Calculated properties

Compound  System  Theory  Remark  Result
aniline adsorbed on zinc-blende ZnS(110), with one H2S for each top Zn, a third of them split into SH and H  coverage 0.82 per nm², reacted: its N on 1 Zn, H2S came loose from the slab, and in the surface 1 S-Zn bond opened  rev-vdW-DF2//r²SCAN+rVV10  not checked against measurements; other products may be lower  reactive adsorption energy relative to the gas-phase molecule (negative = exothermic) -0.73 eV
reaction SiH3CH3* → CH3* + SiH3* on Ni-terminated δ-Ni2Si(100) (axes b < a < c) precovered with 5.7 Cl per nm²  surface cell area 1.05 nm²  r²SCAN+rVV10//rev-vdW-DF2  not checked against measurements  reaction energy at infinite separation of the adsorbed species 0.05 eV
CH$_3$C(CH$_3$)N* → CH$_3$C(CH$_2$)N* + H* on η2-CuAl(001) (Al/Cu-terminated, axis convention b < c < a)  -  rev-vdW-DF2  -  length of the breaking C-H bond in the transition state 1.82 Å; magnitude of the TS imaginary frequency with the slab atoms held fixed 454 cm^-1; net Bader charge of the adsorbate at the transition state -1.69 e; ΔZPE‡ (forward) -0.18 eV
pristine β-Ga$_2$O$_3$(010)  surface Ga atom (bonded to 3 O, and to Cl of the adsorbate; level with the adsorbate-free surface's top heavy atom; one of 3 alike) beside reacted SiH2Cl2 (split into SiH2 (on O) and 2 × Cl (on Ga)), surface concentration Γ = 0.73 nm⁻²  r²SCAN on r²SCAN+rVV10 geometries  the surface is metastable, as it has a lower form; other products may be lower  Q$_{Bader}$ of Ga (ground state) 1.82 e; Bader charge on Ga in the core-hole state, including the charge of the hole 2.19 e; max–min spread in initial-state Ga 2p3/2 chemical shifts among like atoms 0.57 eV
(010) surface of YF$_3$  reaction Y* + 3 F* + 2 HI(g) → Y vacancy + YFI2(g) + 2 HF(g) at a top Y atom (originally bonded to 8 F), 1.66 nm² surface cell  HSE06-D3(BJ)//r²SCAN+rVV10  r2SCAN+rVV10 missed its lab check on which materials etch  net reaction energy per atom removed 5.90 eV
clean Ag(111) single-crystal surface  ordered monolayer of the phosphonic acid C11H26NO3P (R-PO(OH)2 → RPO3H* + ½ H2, R = 11-aminoundecyl), coverage 3.47 molecules nm⁻², 1 per surface cell  r²SCAN+rVV10 on rev-vdW-DF2 geometries  not checked against measurements  average reaction energy per adsorbate (uncoated surface and gas as reference, negative = favourable) -2.27 eV; work function of the unfunctionalized surface 4.56 eV
amorphous In-Zn oxide (In:Zn = 5:1)  O atom (bonded to 2 In and 1 Zn at 1.95 to 2.09 Å), defect-free, quenched sample 5  r²SCAN with semicore states  such values missed their lab check; a learned potential made the glass  ¹⁷O C_Q 4.47 MHz
fluorite CaF$_2$  interstitial nickel diffusion, path: the lowest for long-range travel, charge +2  r2SCAN  a rival form or path lies close; the supercell may bias an open shell's anisotropy; not checked against measurements  migration energy E$_m$ at ΔV/V$_0$ = -1.5% (hydrostatic) 2.333 eV; migration energy E$_m$ at ΔV/V$_0$ = +1.5% (hydrostatic) 2.124 eV; E$_m$ at -2% biaxial (001) in-plane strain, most favourable orientation 2.321 eV; E$_m$ at +2% biaxial (001) in-plane strain, most favourable orientation 1.959 eV; E$_m$ under [110] uniaxial stress at -1% strain (most favourable orientation) 2.212 eV; E$_m$ under [110] uniaxial stress at +1% strain (most favourable orientation) 2.148 eV